DFT results

Compound	Symmetry	Case	lab value	Method	Calculated band gap [eV]
AsCuSr	-	(11-20)-oriented film, about 8 Å thick (on the ordered crystal's own axes), with P for the outermost As	-	HSE06	0.95
zinc-blende CdSe	F-43m	-	band gap = 1.7 eV (zincblende, 300 K)	PBEsol	0.44
monoclinic Al3Ga2InSSe5	Cm	-	-	rev-vdW-DF2	1.17
trigonal BaF14Sr3Zn3	P31m	-	-	HSE06	7.29